Simulation summary

compound	theory	mean distance from the Y site to its 8 nearest neighbours [Å]
M'-YTaO4	GGA-PBE	2.395